Computed values

Within optB88-vdW//r2SCAN+rVV10, the reaction Mo(MeCp)(CO)2(NO) → Mo(MeCp)(CO)(NO)* + CO* (Mo(MeCp)(CO)2(NO) = dicarbonyl(methylcyclopentadienyl)(nitrosyl)molybdenum) on clean Ru(0001) surface (cell footprint 1.01 nm²) (remark: r2SCAN+rVV10 missed its lab check on barriers; a structure isn't fully relaxed) is found to have an ETS − EIS, with the adsorbed state as initial state (IS) of 0.46 eV and a TS energy relative to separated reactants of -3.62 eV.

As in place of one Al atom in the top plane of the Al-terminated Al3Ta(110) surface was studied in RPBE on rescaled rev-vdW-DF2 geometries (remark: the same calculation in rev-vdW-DF2 missed its lab check on pure metals), where its As-on-Al defect formation energy E_f (chemical potentials: gas-phase AsH3 − 3/2 H2 for As, elemental solid for Al) equals -0.69 eV and its energy of the impurity at this site relative to the same kind of site 5.3 Å deep (negative means more stable here) equals -1.31 eV.

Within PW6B95-D3(BJ)//ωB97X-D3(BJ), an intermediate species in the vapor-phase ligand exchange of HfF4 with Al(CH3)2Cl producing HfClF3 and Al(CH3)2F (singlet state, old and new bonds both present) (remark: not checked against measurements) is found to have an enthalpy minus the summed enthalpies of the isolated reactants, all at 298 K of -117.8 kJ/mol.

Within ωB97X-D3(BJ), gaseous WF(NH2)⁻ (quartet, anion of: amidofluorotungsten) is found to have a W–F distance of 1.969 Å, a W–N distance of 1.989 Å and a ∠F–W–N of 180 deg.

the gas-phase dissociative ionization e⁻ + ScHEt2 → ScHEt⁺ + C2H5 + 2 e⁻ was studied in B2GP-PLYP-D3(BJ)//ωB97X-D3(BJ) (remark: not checked against measurements), where its thermochemical threshold at 0 K equals 8.76 eV.

the first transition state in the aqueous cleavage of the Sb-O bond of Sb(OH)2-OSb(OH)2 (a cluster model of the native oxide of a III-V compound of Sb) by HF2⁻ (3 further explicit waters, etchant at 1 mol/L, associative path; at this point: Sb-F forms and H transfer) was studied in B3LYP-D4/C-PCM, where its distance between the central Sb and the leaving O equals 1.996 Å, its magnitude of the unstable-mode frequency equals 60 cm⁻¹, its antimony–fluorine separation along the forming bond equals 3.062 Å and its attack angle relative to the bond to the leaving group equals 151 deg.

Within DFT (LDA), Zn-Hf co-doped wurtzite AlN with 8.33% Zn and 8.33% Hf on the cation sites ((0001) thin film under -3% biaxial strain, one quasirandom Al40Zn4Hf4N48 supercell) (remark: not checked against measurements) is found to have a stiffened longitudinal acoustic velocity along c of 9.45 km/s.

Within r2SCAN+rVV10, Lu in place of Al at the 180° domain wall on (21-30) in wurtzite AlN (an IDB* with a kink every 2½ cells, whose step moves those kinks, charge 0, one defect per 82 Å² of wall) (remark: not checked against measurements) is found to have an activation energy for the domain wall to step through the defect (easier direction) of 0.822 eV, an energy barrier for the domain wall to step through the defect in the harder direction of 0.845 eV, an Ea for domain-wall motion past the defect (overall, easy direction) of 1.135 eV, an overall activation energy for the domain wall to cross the defect, harder direction of 1.154 eV and a pristine-wall migration barrier for the same area of wall of 1.025 eV.

Within ωB97M-V/C-PCM//B3LYP-D4, the SiF3-GeH3 + HO2⁻ reaction in aqueous solution (Si–Ge bond oxidation, SiGe cluster model) (3 extra explicit H2O, [etchant] = 1 M, multistep oxidation pathway) (remark: this method missed its lab check; the change with temperature is unreliable; ωB97M-V's barriers for Ge and SiGe are far above those from measured etch rates) is found to have a per-bond log10 TST rate (rate in s⁻¹) for 1 M etchant at T = 80 °C of 6.5.

The reaction [C6H4N3]* + HfCl4 → Cl* + [C6H4N3]HfCl3 at a full inhibitor layer of benzotriazole (bound by benzotriazole + OH* → C6H4N3* + H2O; 2.1 per nm²), less one molecule per cell, on a-SiO2 slab with 4.1 surface OH per nm² (cell footprint 1.45 nm²) was studied in optB88-vdW//r2SCAN+rVV10 (remark: not checked against measurements; one patch of a glass that a learned potential made; the reference layer relaxed to a lower form; the slab has a lower form), where its energy change of reaction from isolated reactants to adsorbed products equals -0.14 eV and its ΔE_rxn (separated reactants → separated products) equals 0.86 eV.

Within DFT-HSE06, an O vacancy near the interface of monoclinic HfO2(001) on amorphous SiO2 (d = 6.2 Å from interface 1 into a-SiO2, local coordination 2 × Si) (remark: one site in one model; includes a wider rearrangement of the stack; not converged with the cell's size; this method missed its lab check) is found to have a (+2/0) charge transition level above the VBM of monoclinic HfO2 of 3.73 eV, a (+2/0) defect level below EC of monoclinic HfO2 of 1.96 eV, a (+2/0) charge transition level above the a-SiO2 VBM of 4.28 eV and an energy from the +2/0 transition level up to the amorphous SiO2 CBM of 3.19 eV.

The reaction O-H* + Hf(NMe2)4 → O-Hf(NMe2)3* + HNMe2 (Hf(NMe2)4 = tetrakis(dimethylamido)hafnium) at a full inhibitor layer of aniline (bound by aniline + OH* → C6H6N* + H2O; 4.5 per nm²), less one molecule per cell, on a-Al2O3 slab with 7.2 surface OH per nm² (cell footprint 1.11 nm²) was studied in rev-vdW-DF2//r2SCAN+rVV10 (remark: not checked against measurements; from a constrained structure, not a true saddle; one patch of a glass that a learned potential made; the slab has a lower form), where its TS energy relative to separated reactants equals 4.05 eV and its ETS − EIS, with the adsorbed state as initial state (IS) equals 4.67 eV.

F* on Ir(111) (1.7 × 10¹⁴ F atoms/cm², lowest-energy position) was studied in rev-vdW-DF2 (remark: this method missed its lab check on pure metals), where its adsorption energy (F taken from gaseous HF minus ½ H2, negative if exothermic) equals 0.22 eV.

Within ωB97M-V//ωB97X-D3(BJ), the reactant complex of the gas-phase ligand exchange WH2Cp2 + AlH3 → WH3Cp + AlH2Cp (singlet state) (remark: not checked against measurements; strong spin-orbit coupling is left out) is found to have an enthalpy minus the summed enthalpies of the isolated reactants, all at 298 K of -97.2 kJ/mol.

AlMe2Cl adsorbed on hydroxylated bixbyite In2O3(111), with 3.4 bridging OH per nm² (non-dissociative adsorption, θ = 0.56 nm⁻²) was studied in r2SCAN+rVV10 (remark: at best metastable, as a reacted form is lower in r2SCAN+rVV10), where its surface deformation energy equals 0.51 eV, its ΔE_def of the adsorbate equals 0.94 eV, its adsorbate-slab interaction energy, excluding deformation energies equals -4.17 eV and its nonlocal correlation contribution to the adsorption energy (dispersion) equals -0.43 eV.

An H atom (neighbours Ga at 1.69 Å (which has 4 O), Ga at 1.71 Å (4 O); nearest O at 2.48 and 2.50 Å) at interstitial H (charge -1; as H on metal; nearest metals Ga at 1.7 Å, Ga at 1.7 Å, Ga at 2.8 Å, Ga at 3.1 Å and Zn at 3.3 Å) in amorphous InGaZnO_x (In/Ga/Zn molar ratio 2/1/1) was studied in DFT-r2SCAN (remark: such values missed their lab check, which had only other elements; a learned potential made the glass; usually not the lowest form at this charge), where its nuclear quadrupole coupling constant C_Q of ²H equals 0.072 MHz and its asymmetry parameter of the nuclear quadrupole interaction equals 0.30.